Simulation summary

Crystal & Case & Theory & Remark & Zn 2p chemical shift in binding energy, referenced to the average of all Zn sites in the defect-free film [eV] \\
\hline
underdense amorphous InGaZnO₄ of density 4.75 g/cm³ & Zn atom (neighbours O at 1.93, 2.01 and 2.08 Å; H at 1.58 Å; nearest metal Zn at 3.07 Å; 1.58 Å from the defect) at two interstitial H from a split H2 (charge 0; as one H on metal and a hydroxyl; the metals nearest to either H are Zn at 1.6 Å, Ga at 2.5 Å, Zn at 2.5 Å, Ga at 3.2 Å and In at 3.7 Å) & r2SCAN ΔSCF & not checked against measurements; a learned potential made the glass & -0.45 \\
indium zinc oxide (amorphous, 1 In per 1 Zn) & Zn atom (neighbours O at 2.06, 2.07, 2.09 and 2.29 Å; H at 1.74 Å; nearest metal Zn at 2.78 Å; 1.74 Å from the defect) at an O vacancy with one H 2.3 Å away (charge -1; as H on metal; the missing O was bonded to 1 In and 3 Zn; the metals nearest to the vacant site are In at 1.9 Å, Zn at 2.0 Å, Zn at 2.2 Å, Zn at 2.2 Å and In at 3.0 Å) & LAK ΔSCF on r2SCAN geometries & not checked against measurements; a learned potential made the glass; it may ionize in a larger cell; metals trap two of the electrons, and in HSE06 such forms are almost never as stable as charge +1; without the cell's charged background, about 0.2 eV higher per unit of positive charge & 0.03 \\
amorphous In-Ga-Zn-O (In:Ga:Zn = 1:3:6) & Zn atom (with a share of the trapped electrons; neighbours O at 1.97, 2.08 and 2.12 Å; nearest metal In at 2.59 Å; 4.32 Å from the defect) at interstitial H (charge -1; as a hydroxyl; nearest metals Zn at 2.4 Å, Zn at 2.4 Å, Ga at 2.6 Å, In at 2.7 Å and Ga at 3.0 Å) & LAK ΔSCF on r2SCAN geometries & not checked against measurements; a learned potential made the glass; metals trap two of the electrons, and in HSE06 such forms are almost never as stable as charge +1; includes a lasting rearrangement of the glass; without the cell's charged background, about 0.2 eV higher per unit of positive charge & -0.15 \\